Simulation summary

BaCaGa4O8 (Imm2) by r²SCAN => magnetization M 0.00 μ_B/atom
LiSrAs (Pnma) by r2SCAN+rVV10 => modulus of elasticity in shear 31 GPa, Young's modulus of elasticity 76 GPa
Ca3N2 (C2/m) by r²SCAN => cell volume per atom 17.1 Å^3/atom
Cs3C8 (P-6m2) by r2SCAN+rVV10 => crystallographic density D_x 2.49 g cm⁻³, energy above the convex hull of competing phases 21 meV/atom, atomization energy per atom 5.87 eV per atom, DOS at E_F 0.44 per eV per atom
Rh4Zr3Te4 (I-42m) by r²SCAN => cell volume per atom 22.5 Å^3/atom
Ga9As8N (P1) by r²SCAN => magnetization M 0.00 μ_B/atom
MnFe3Pt5 (Cm) by r²SCAN => modulus of elasticity in shear 72 GPa, Young's modulus of elasticity 193 GPa
Mo2GeC (P63/mmc), (10-10) surface plane by r²SCAN => WF 4.17 eV